Simulation summary

Task: estimate the r2SCAN+rVV10 result for C5H9N2O8Tb (C2221).
Answer: electrons per atom (filled shells, C 2p) 2.0, band centre from the valence band top (filled shells, C 2p) -5.52 eV, electrons per atom (filled shells, O 2p) 4.7 and band centre from the valence band top (filled shells, O 2p) -2.58 eV

Q: What does r2SCAN+rVV10 give for Cs3Cu3P2 (R-3m)?
A: The nearest neighbours (Cu–P) is 2.22 Å, the nearest neighbours (Cs–P) is 3.59 Å and the nearest neighbours (Cs–Cu) is 3.60 Å.

Q: What does r2SCAN+rVV10 give for C₁₁H₁₂N₄O₃S (P1̄, no. 2)?
A: The hole mass (at 20° from [1−11]) is 1.7 m_e, the hole mass (at 21° from the normal to the bc plane) is 3.1 m_e and the hole mass (at 17° from [10−1]) is 4.2 m_e.

Q: What does r2SCAN+rVV10 give for PtTl₂Br₂Cl₄ (I4/mmm, no. 139)?
A: The calculated least direct gap with spin-orbit coupling is 1.42 eV.

Q: What does r²SCAN give for Ca2Ni3AgSb4 (P-4m2)?
A: The permittivity at 633 nm (ε1) is -1.2 and the permittivity at 633 nm (ε2) is 7.7.

Q: What does r2SCAN+U give for Fe2IrO6 (Pnnm)?
A: The mean Bader basin volume (Fe) is 7.7 Å³, the mean Bader basin volume (Ir) is 10.6 Å³ and the mean Bader basin volume (O) is 12.4 Å³.

Q: What does r²SCAN give for the iridium indium sulfide Ir₃In₂S₂ (R3̄m, no. 166)?
A: The unscreened plasma energy of free electrons is 3.08 eV, the least unscreened plasma energy over polarisations is 2.98 eV, the lowest plasmon is 21.89 eV, the sunlight absorbed by an opaque piece is 54 %, the daylight through a 10 nm film is 27 % and the width of hyperbolic range is 0.00 eV.

Task: estimate the r²SCAN result for Sc₆Zn₅Ga intermetallic (Cmmm, no. 65).
Answer: volume 18.5 Å³/atom